## wurtzite-derived ZnSiN2, -0.5% (001) biaxial strain
DFT (PBEsol) results
strain energy Es: 0.744 meV/atom
average in-plane stress (tensile positive): -2.342 GPa

## γ-GaSe, +2.4% uniaxial strain parallel to [1-100]
r2SCAN+D3(BJ) results
strain energy Es: 4.060 meV/atom
uniaxial stress σ (positive in tension): 2.227 GPa

## ScCa2BiO6 [R3, #146], +3.38% [0001]/[11-20] shear strain
DFT (PBEsol) results
strain energy Es: 3.251 meV/atom
shear stress σs: 2.340 GPa

## ordered ZnS0.25Se0.25Te0.5 [Cm, #8], +1.5% uniaxial strain parallel to [010]
N12 results
strain energy Es: 1.052 meV/atom
uniaxial stress σ (positive in tension): 1.051 GPa

## Ga3Al3TeSe2S3 [P31m], +2% biaxial strain in the (0001) plane, other dimensions held
r2SCAN+D3(BJ) results
strain energy Es: 7.683 meV/atom
average in-plane stress (tensile positive): 2.436 GPa

## ZrRu2Sn [Fm-3m, #225], +0.5% (001) biaxial strain
HISS results
strain energy Es: 1.170 meV/atom
average in-plane stress (tensile positive): 2.284 GPa

## zinc-blende CdSe [F-43m], -1.6% uniaxial strain along [111]
Stillinger-Weber (force field) results
strain energy Es: 1.959 meV/atom
uniaxial stress σ (positive in tension): -1.412 GPa

## HfZr2S2Se4 [P3m1, #156], +1.5% (0001) biaxial strain
rVV10 results
strain energy Es: 4.603 meV/atom
average in-plane stress (tensile positive): 1.926 GPa

## IrN2 [P2_1/c, #14], -1.2% (010) biaxial strain
DFT (r2SCAN) results
strain energy Es: 7.949 meV/atom
average in-plane stress (tensile positive): -11.90 GPa

## half-Heusler LiZnAs [F-43m], +1% uniaxial strain along [110]
DFT (r2SCAN) results
strain energy Es: 0.611 meV/atom
uniaxial stress σ (positive in tension): 1.195 GPa

## ZnPbP2 [I-42d], +3% biaxial strain in the (001) plane
DFT-LDA results
strain energy Es: 12.73 meV/atom
average in-plane stress (tensile positive): 2.887 GPa

## ordered MgS0.25Se0.75 [Pm-3m, #221], -1% uniaxial strain parallel to [001]
DFT-LDA results
strain energy Es: 0.815 meV/atom
uniaxial stress σ (positive in tension): -1.335 GPa

## GdCuO2 [P6_3/mmc, #194], (0001) biaxial strain, ε∥ = -3%, ε⊥ = 0
rigid-ion Morse (force field) results
remark: doubtful: it relaxed to a cell whose proportions differ from the given one's by over 8%
strain energy Es: 16.06 meV/atom
average in-plane stress (tensile positive): -5.784 GPa

## K3HCl2 [P-3m1, #164], +1.5% [11-20] uniaxial strain, lateral dimensions fixed
PET-OMat-S (machine-learned potential) results
strain energy Es: 0.492 meV/atom
uniaxial stress σ (positive in tension): 0.349 GPa

## ω-Ti, -2.4% uniaxial strain parallel to [1-100]
PET-MAD-S 1.6 (machine-learned potential) results
strain energy Es: 4.376 meV/atom
uniaxial stress σ (positive in tension): -3.436 GPa

## gamma-Mg2GeO4, +3% uniaxial strain parallel to [001]
DFT (r2SCAN) results
strain energy Es: 6.199 meV/atom
uniaxial stress σ (positive in tension): 6.577 GPa

## 3C-SiC, -0.5% (111) biaxial strain
DFT (PBEsol) results
strain energy Es: 1.062 meV/atom
average in-plane stress (tensile positive): -3.030 GPa

## CsZnBiF6 [P312], -1.5% biaxial strain in the (10-10) plane
DFT (r2SCAN) results
strain energy Es: 0.648 meV/atom
average in-plane stress (tensile positive): -0.337 GPa

## orthorhombic Cu2GeSe3, +0.5% (010) biaxial strain
hybrid DFT (HSE06) results
strain energy Es: 0.413 meV/atom
average in-plane stress (tensile positive): 0.598 GPa

## Pt2Cu3 [R-3m, #166], +2.4% (0001) biaxial strain
MEAM (force field) results
strain energy Es: 12.82 meV/atom
average in-plane stress (tensile positive): 5.957 GPa

## PbSn [R-3m, #166], -1% uniaxial strain parallel to [1-100]
PET-OMat-S (machine-learned potential) results
strain energy Es: 0.346 meV/atom
uniaxial stress σ (positive in tension): -0.295 GPa

## Ag2VPO6 [C2/m, #12], (010) biaxial strain, ε∥ = +2%, ε⊥ = 0
MACE-MPA-0 (machine-learned potential) results
strain energy Es: 3.836 meV/atom
average in-plane stress (tensile positive): 2.233 GPa

## hexagonal ZnS, +2.4% uniaxial strain parallel to [11-20]
Stillinger-Weber (force field) results
strain energy Es: 2.129 meV/atom
uniaxial stress σ (positive in tension): 1.482 GPa

## La4Se3SCl4 [Pm, #6], +2.4% (001) biaxial strain
DFT (r2SCAN) results
strain energy Es: 9.710 meV/atom
average in-plane stress (tensile positive): 2.471 GPa

## C15 NbCr2 [Fd-3m], -1.2% uniaxial strain along [110]
PET-OMat-S (machine-learned potential) results
strain energy Es: 1.067 meV/atom
uniaxial stress σ (positive in tension): -2.036 GPa

## wurtzite BP, -1.6% uniaxial strain parallel to [0001]
DFT (PBEsol) results
strain energy Es: 4.479 meV/atom
uniaxial stress σ (positive in tension): -7.724 GPa

## tetragonal SrHfO3, +2% (001) biaxial strain
PET-OMAD-S+D3(BJ) (machine-learned potential) results
strain energy Es: 9.955 meV/atom
average in-plane stress (tensile positive): 5.880 GPa

## Ruddlesden-Popper Sr2TiO4 [I4/mmm], +0.5% biaxial strain in the (110) plane
DFT (r2SCAN) results
strain energy Es: 0.489 meV/atom
average in-plane stress (tensile positive): 1.386 GPa

## LiAg3I4 [I-42m, #121], +2% (001) biaxial strain
DFT (r2SCAN) results
strain energy Es: 1.174 meV/atom
average in-plane stress (tensile positive): 0.265 GPa

## ScTl2InCl6 [R3, #146], +1.5% uniaxial strain parallel to [1-100]
MACE-MPA-0 (machine-learned potential) results
strain energy Es: 0.283 meV/atom
uniaxial stress σ (positive in tension): 0.178 GPa

## Cu2SnS3 [Imm2, #44], -2% (001) biaxial strain
HISS results
strain energy Es: 4.532 meV/atom
average in-plane stress (tensile positive): -1.820 GPa

## AlGaTe3 [Cc], +1% biaxial strain in the (100) plane
DFT-LDA results
strain energy Es: 1.148 meV/atom
average in-plane stress (tensile positive): 0.675 GPa